Formula; Space group; System; Functional; Remark; Result
Zr2CSb; R-3m; -; LAK; -; energy of formation -0.74 eV per atom
ordered InP₀.₆As₀.₄; Cm; at 2 GPa; DFT (r2SCAN); without LO-TO splitting; top optical phonon 338 cm⁻¹
Ca₂LaO₆Ta; R3̄; -; SevenNet-0 (machine-learned potential); -; "elastic constant C44 47.64 GPa; Poisson's ratio (Hill average) 0.302; longitudinal speed of sound in a polycrystal 5.791 km/s; transverse speed of sound in a polycrystal 3.084 km/s; elastic Debye temperature 418.4 K"
BaYAg2; P4/mmm; -; r2SCAN+SOC; -; volume 28.2 Å³ per atom